Simulation summary

Zr3Si2 in P4/mbm by r2SCAN meta-GGA → imaginary dielectric function ε_2 (interband only) at 0.5 eV 59, imaginary dielectric function ε_2 (interband only) at 0.75 eV 33, imaginary dielectric function ε_2 (interband only) at 1 eV 25, imaginary dielectric function ε_2 (interband only) at 1.25 eV 19, imaginary dielectric function ε_2 (interband only) at 1.5 eV 21, imaginary dielectric function ε_2 (interband only) at 2 eV 18
CuAgZn2 in P4/mmm by r2SCAN meta-GGA → Cu 3d partial density of states at the Fermi level per eV per Cu atom 0.061, Ag 4d partial density of states at the Fermi level per eV per Ag atom 0.033, Zn 3d partial density of states at the Fermi level per eV per Zn atom 0.005
Sr2Pd3Bi4 in Fmmm by r2SCAN+rVV10 → calculated E_gap 0.0 eV
K2GaSbBr6 in R3 by r2SCAN shifted to the HSE06 gap + spin-orbit coupling → RI at 589 nm (polarization ⊥ c) 2.92, refractive index for 589 nm light polarised parallel to the c-axis 2.89
EuNiGe in P21/c by r2SCAN meta-GGA → density of states at the Fermi level 0.57 per eV per atom
HfOS in P4/nmm by r2SCAN meta-GGA → bulk modulus 187 GPa
GeSeBr in C2/m by r2SCAN+rVV10 → calculated minimum direct energy gap 1.69 eV
SrPtAl3 in Pnma by r2SCAN meta-GGA → L* value 76, CIELAB a* (+ red, − green) 0.00, CIELAB yellow-blue coordinate b* 2, chroma C* 2
BaRhSn2Ge in I4mm by r2SCAN meta-GGA → C_abs/V of a small sphere in water (400–700 nm) 17 μm²/μm³, C_abs/V of a small sphere in water (700–1350 nm) 5.6 μm²/μm³
ScHfGa3 in Cmcm by r2SCAN meta-GGA → avg. Im ε_inter for λ from 800 to 2500 nm 25
Ba4AuGa in P4/mmm by r2SCAN+rVV10 → imaginary dielectric function ε_2 (interband only) at 3 eV 4.6, imaginary dielectric function ε_2 (interband only) at 5 eV 3.7
Zr5Ru4Al in P4/mmm by r2SCAN meta-GGA → shortest Zr–Ru bond length 2.81 Å, shortest Zr–Al bond length 2.96 Å
Ba5Cr3O12F in P6_3 by r2SCAN+U → magnetic moment per atom 0.1 μB/atom
FrKH4 in P1 by r2SCAN meta-GGA → nearest-neighbour H–H distance 0.76 Å, shortest K–H bond length 2.61 Å, shortest Fr–H bond length 3.10 Å
Ta2NbSe6 in C2/m by r2SCAN+rVV10 → ΔE_f -0.9 eV atom⁻¹
PtTeSe4 in C2/m by r2SCAN + spin-orbit coupling → SOC-induced valence-band spin splitting 0.00 meV, valence-band spin-splitting coefficient α 0.00 eV Å, spin-splitting energy ΔE (CB) 0.00 meV, conduction band spin splitting parameter α_c 0.00 eV Å